First-principles data

Compound  Space group  Case  Functional  Remark  Isotropic ⁹¹Zr hyperfine coupling a [MHz]
monoclinic ZrO2  P21/c  Ge on Zr's site next to Sr on Zr's site, charge -1, spin 1/2, about C1 symmetry, nucleus: Zr with 7 O at 2.07 to 2.21 Å, 2.16 Å from the atom with the most spin  DD-PBE0 on HSE06 geometries  this charge is never the stable one; the isotropic part is numerically unsure by about 3 MHz; the isotropic part lacks core polarization  5.72